## Mg3Zr2Cl2F12 in C2/m
r2SCAN results
calculated energy gap: 4.74 eV

## KCdP in P63/mmc
HSE06 results
calculated energy gap: 1.11 eV

## Pt2SBr2 in I-4m2
DD-r2SCANH with spin-orbit coupling results
calculated energy gap: 1.80 eV

## Sb6O13 in Imm2
HSE06 results
calculated energy gap: 3.22 eV